Calculated properties

r2SCAN run on InGaZnO4 (amorphous, quench rate = 3 K/ps), Ga atom (bonded to 4 O; 2.72 Å from the defect) at interstitial H (charge -1; as a hydroxyl; nearest metals Ga at 2.4 Å, In at 2.6 Å, Ga at 2.7 Å, Ga at 2.9 Å and Zn at 3.1 Å) (remark: such values missed their lab check; a learned potential made the glass; metals trap two of the electrons, and in HSE06 such forms are almost never as stable as charge +1) finished: C_Q(⁷¹Ga) = -29.4 MHz, ηQ = 0.29
HSE06 on r2SCAN geometries run on amorphous Ga2O3 (a-Ga2O3), Ga atom (bonded to 4 O; 2.60 Å from the defect) at interstitial H (charge -1; as H on metal; nearest metals Ga at 1.6 Å, Ga at 2.2 Å, Ga at 2.5 Å, Ga at 2.6 Å and Ga at 3.2 Å) (remark: such values missed their lab check; a learned potential made the glass; usually not the lowest form at this charge; includes a lasting rearrangement of the glass) finished: C_Q(⁷¹Ga) = -15.7 MHz